First-principles data

[a mean-field microkinetic model on optB88-vdW//rev-vdW-DF2 (worse than guessing on published processes)] thermal ALD cycle Ti(C6H6)2 → purge → AlI3 → purge → H2 → purge for Al3Ti on the Al-terminated (110) surface of Al3Ti, doses: 10 Pa for 2 s then 100 Pa for 10 s then 100 Pa for 10 s, with 5 s purges (remark: this model missed its lab check; the model has no sink for the precursor's carbon, so any that stays limits growth; etching, with solid TiC favoured; that may be false, as this functional puts deposition too far uphill; the amount may depend on the film's assumed reach): net areal density of Al atoms added per cycle at 300 °C = -7.7 atoms/nm², net areal density of Ti atoms added per cycle at 300 °C = -2.6 atoms/nm²
[PBEsol ΔSCF on r2SCAN+rVV10 geometries] α-cristobalite SiO2(101) with 4.9 single silanols per nm², Ga atom (bonded to 3 F, and to O of the surface) of intact adsorbed GaF3, coverage 0.61 per nm² (remark: its lab check passed, but had no case like this; its calibration, in a metal, may not carry over): Ga 2p3/2 XPS binding energy referred to the vacuum level of the surface before adsorption and calibrated to a single measured peak = 1124.63 eV
[PBEsol + Boltzmann transport with electron-phonon scattering] IrSn2 (space group Fm-3m) (remark: the same calculation in r2SCAN missed its lab check on Hall coefficients for a constant mean free path): 295 K ordinary Hall coeff. (low field, − for electrons, + for holes) = 3.75 ×10⁻¹⁰ m³/C, lattice-scattering-limited Hall mobility at 295 K = 24 cm²/Vs
[ωB97X-D3(BJ)] gaseous Ga(SiCl3)Cl2⁻, doublet, anion of: dichloro(trichlorosilyl)gallium: r(Ga-Si) = 2.434 Å, distance from central Ga to ligand Cl = 2.241 Å, angle between two Ga–Cl bonds = 108 °, angle between the Ga–Cl and Ga–Si bonds = 106 °
[LAK] θ-CuGa2, r²SCAN geometry: resistivity–mean free path product for transport along a, constant-λ approximation = 9.17 ×10⁻¹⁶ Ω m², resistivity–mean free path product for transport along c, constant-λ approximation = 14.7 ×10⁻¹⁶ Ω m², constant-mean-free-path ρλ (harmonic mean over the three principal axes) = 10.5 ×10⁻¹⁶ Ω m²
[HSE06] 1T-HfS2 (space group P-3m1), Sn on Hf's site: closest tin–sulfur distance, charge state 0 = 2.55 Å, off-center distance of the Sn dopant, charge state 0 = 0.00 Å, closest tin–sulfur distance, charge state -1 = 2.58 Å, off-center distance of the Sn dopant, charge state -1 = 0.00 Å
[PBEsol on r2SCAN+rVV10 geometries] a free-standing (001) film of 6 cation layers cut from brookite (Pbca) TiO2, indexed on a 9.2 × 5.4 × 5.1 Å cell, with 2 HCl taken up on each face per 50 Å² cell (remark: not checked against measurements; these methods wrongly put other TiO2 phases below rutile): excess energy over bulk rutile (space group P42/mnm) and isolated HCl at 0 K = 39.7 meV per cation, bulk energy of the corresponding polymorph with respect to rutile (P42/mnm) = -41.9 meV per cation
[r2SCAN+rVV10//rev-vdW-DF2] the reaction Mo(OH)* → MoO* + H* on Si-terminated Mo5Si3(110) (remark: the same calculation in rev-vdW-DF2 missed its lab check; the barrier may be too low, as DFT didn't follow the whole path): intrinsic activation energy of the surface step, from the adsorbed reactant = 1.21 eV
[r2SCAN+rVV10] boron-doped wurtzite GaN (6.25% of cation sites), σ = 0, single SQS configuration, Ga45B3N48: average effective coordination number of Ga = 4.0, average bond length of Ga = 1.940 Å, average effective coordination number of B = 4.0, average bond length of B = 1.653 Å, average effective coordination number of N = 3.8, average bond length of N = 1.902 Å
[r2SCAN-D4//ωB97X-D3(BJ)] ionizing electron–Co(SiCl3)(CO)3 collision producing Co(SiCl3)(CO)2 + CO⁺ + 2e in the gas phase (remark: not checked against measurements; the double hybrid and the other functionals disagree; a ground state's spin is unsure): 0 K thermochemical limit for the reaction = 15.93 eV
[r2SCAN+rVV10] one Cu atom on free-standing monolayer 1T-HfSe2 with one Se vacancy in the upper face, at the transition state for passing through: height relative to the layer mid-plane (negative below) = 0.16 Å, electrons lost by Cu according to Bader charge analysis = -0.45 e, distance of closest approach between Cu and Hf atoms = 2.51 Å, distance of closest approach between Cu and Se atoms = 2.70 Å, distortion energy of the sheet = 0.21 eV
[LC-ωPBE-D3(BJ)/SMD//B3LYP-D4] the aqueous cleavage of the Si-N bond of Si(OSiH3)3-NHSiH3 (a cluster model of silicon oxynitride) by water (helped by H3PO4), 3 further explicit waters, etchant at 1 mol/L, associative path (remark: this method missed its lab check; ωB97M-V's Si-N barriers are far below those from measured etch rates): ΔG‡ at 25 °C (maximum rise in G from the reactants or any prior minimum) = 58.9 kJ mol⁻¹, base-10 logarithm of the per-bond Eyring rate in s⁻¹ at 25 °C and an etchant concentration of 1 mol L⁻¹ = 2.5
[optB88-vdW//r2SCAN+rVV10] bare ruthenium(0001), tricarbonyl(2,3-dimethylbutadiene)ruthenium adsorbed on a full inhibitor layer of butylphosphonic acid (bound by BuPO3H2 → PC4H10O3* + ½ H2; 5.7 per nm²), less one molecule per cell,, A = 1.57 nm² per cell (remark: not checked against measurements; the reference layer relaxed to a lower form): adsorption energy for molecular (undissociated) adsorption, negative if favourable = -0.62 eV
[optB88-vdW//r2SCAN+rVV10] W(110) with a (2×1) array of threefold-coordinated O adatoms at a coverage of 0.5 ML, reaction SiMe3(NMe2) → SiMe3* + NMe2* (SiMe3(NMe2) = (dimethylamino)trimethylsilane), A = 1.13 nm² per cell (remark: not checked against measurements): ΔEr for forming the adsorbed products from the non-interacting reactants = -1.40 eV
[harmonic transition-state theory on r2SCAN+rVV10//rev-vdW-DF2] the reaction CH2NH2* → CH2* + NH2* on Mo(111) (remark: the same calculation in rev-vdW-DF2 missed its lab check on barriers): log10 of the rate constant of the forward reaction in s⁻¹ at 200 °C = 4.6, log10 of the rate constant of the forward reaction in s⁻¹ at 300 °C = 6.2, log10 of the rate constant of the forward reaction in s⁻¹ at 400 °C = 7.3, log10(k_rev/s⁻¹) at 300 °C, per site at unit coverages = -2.7
[r2SCAN on HSE06 geometries] wurtzite GaN (space group P63mc), As on N's site next to a vacancy of Ga, charge -2, spin 1/2, about Cs symmetry, nucleus: Ga with 4 N at 1.94 to 1.95 Å, 5.41 Å from the atom with the most spin, mean of 2 alike (remark: the isotropic part lacks core polarization; in a test radical the isotropic part was over 25% off the all-electron value): A_iso(⁶⁹Ga) = 14.5 MHz, anisotropic part (A∥ − a_iso)/2 of the ⁶⁹Ga hyperfine interaction = 1.52 MHz
[ωB97M-V//ωB97X-D3(BJ)] gas-phase dissociation SiCl2(NCMe)⁻ (in loosely held pieces) → SiCl(NCMe)⁻ + Cl, NCMe: acetonitrile (remark: not checked against measurements): ΔE_diss(0 K) = 3.87 eV
[HSE06 + transition-state theory with a kT/h prefactor] oxygen vacancy near the HfSiO4/Si(001) interface, 0.4 Å into the amorphous HfSiO4 from interface 1, the upper (001) face of Si against HfSiO4, total charge +1, reaction: H in the O vacancy → the vacancy + H on a nearby anion (remark: one path at one site in one model; not checked against measurements): log₁₀ of the forward reaction rate (s⁻¹) including zero-point energy at 125 °C = -10.3, log₁₀ of the forward reaction rate (s⁻¹) including zero-point energy at 400 °C = -0.6
[HSE06 ΔSCF] amorphous Al2O3 on amorphous SiO2, O atom (bonded to 1 H at 0.98 Å and 2 Al at 1.76 to 1.92 Å; bonded to the added H; 5.6 Å into the amorphous Al2O3 from the interface) at interstitial H (charge +1; 5.1 Å into the amorphous Al2O3 from the interface) in a stack (remark: atoms' shifts narrowly missed their lab check; one small model of the interface; includes a wider rearrangement of the stack): O 1s BE shift (reference: mean peak position inside the amorphous Al2O3, defect absent) = 1.40 eV
[r2SCAN+rVV10] hexagonal cadmium sulfide, point defect Ge_{S}: closest germanium–sulfur distance, charge state +4 = 2.47 Å, off-center distance of the Ge dopant, charge state +4 = 2.01 Å, closest germanium–sulfur distance, charge state +2 = 2.51 Å, off-center distance of the Ge dopant, charge state +2 = 2.41 Å
[ωB97M-V//ωB97X-D3(BJ)] gaseous CF3SO3H, name: trifluoromethanesulfonic acid: energy change of the cation on relaxation from the neutral geometry = -1.11 eV
[r2SCAN+rVV10] Si(100)-(2×1), with one NH2 and one H on each dimer, and every NH2 on the same side of the row, etch step (*Si)2(*SiH)Si(NH2) + HF(g) + H2O(g) → (*Si)2(*SiH)SiF + H2O(g) + NH3(g) (HF replacing NH2, with H2O as the proton's relay), 1.18 nm² cell (remark: its k-points omit Γ, so the gap may be too wide): computed energy gap Eg of the thin slab with its surface states prior to the reaction = 1.52 eV, computed gap between the highest occupied and lowest unoccupied levels of the thin slab, surface states included, after the step and loss of any gaseous product = 1.54 eV
[r2SCAN] amorphous mixed oxide of indium, gallium and zinc in the atomic proportions 1:1:4, Zn atom (bonded to 5 O; to 4 O without the defect; 2.70 Å from the defect) at interstitial H (charge -1; as a hydroxyl; nearest metals In at 2.5 Å, Zn at 2.7 Å, Zn at 2.7 Å, Zn at 2.7 Å and Zn at 2.7 Å) (remark: such values missed their lab check; a learned potential made the glass; metals trap two of the electrons, and in HSE06 such forms are almost never as stable as charge +1; includes a lasting rearrangement of the glass): ⁶⁷Zn C_Q = -13.7 MHz, electric field gradient asymmetry parameter = 0.48
[HSE06-D3(BJ)//r2SCAN+rVV10 with a ωB97M-V cluster correction] Si0.5Ge0.5(100)-(2×1), with one H on each dimer atom, etch step (*Ge)2(*SiH)GeH + CF3(g) → (*Ge)2(*SiH)Ge• + CHF3(g) (CF3• taking H), 1.22 nm² cell (remark: not checked against measurements; one random arrangement of the alloy): pre-reaction adsorption energy, negative for a bound state = -0.15 eV, energy of the separated products relative to the separated reactants = -1.63 eV, reaction energy to the adsorbed products, referenced to the separated reactants, excluding desorption = -1.79 eV, desorption energy (E_des) of the gas-phase product = 0.16 eV